We ran r2SCAN ΔSCF on r2SCAN+rVV10 geometries on a C atom (in C6H18N3V; bonded to 3 H and N; one of 6 alike) of the adsorbed product of the step O-H* + V(NMe2)4 → O-V(NMe2)3* + HNMe2 on (101) face of alpha-cristobalite SiO$_2$ carrying 4.9 hydroxyls per square nanometre as single silanols (coverage 0.61 per nm²) (remark: its lab check passed, but had no case like this; the product may have lower forms) and found that its BE(C 1s) relative to E$_{vac}$ of the surface prior to adsorption (single-line experimental calibration) is 290.96 eV.

When a C atom (in CHO2; bonded to H and 2 O) of the adsorbed product of the step OH* + HCOOH → O2CH* + H2O on hydroxylated β-Ga2O3(010), with 5.8 terminal OH and 5.8 bridging OH per nm² (coverage 0.73 per nm²) is calculated with PBEsol ΔSCF on r2SCAN+rVV10 geometries (remark: its lab check passed, but had no case like this; the product may have lower forms; less sure, as electrons probably drifted into a level that the hole pulls down), the BE(C 1s) relative to E$_{vac}$ of the surface prior to adsorption (single-line experimental calibration) is 293.63 eV.

When a C atom (bonded to 3 H and N; one of 2 alike) of intact adsorbed SiMe3(NMe2) on pristine β-Si$_3$N$_4$(10$\bar{1}$0) (coverage 0.76 per nm²) is calculated with r2SCAN ΔSCF on r2SCAN+rVV10 geometries (remark: its lab check passed, but had no case like this; a bond of the surface opens), the BE(C 1s) relative to E$_{vac}$ of the surface prior to adsorption (single-line experimental calibration) is 292.25 eV.

We ran r2SCAN ΔSCF on r2SCAN+rVV10 geometries on a C atom (bonded to H, N and C; one of 2 alike) of intact adsorbed pyridine on aminated monoclinic HfO2(001), with 3.8 bridging NH2 and 3.8 bridging OH per nm² (coverage 0.95 per nm²) (remark: its lab check passed, but had no case like this; the surface is metastable, as it has a lower form; less sure, as electrons probably drifted into a level that the hole pulls down) and found that its BE(C 1s) relative to E$_{vac}$ of the surface prior to adsorption (single-line experimental calibration) is 290.59 eV.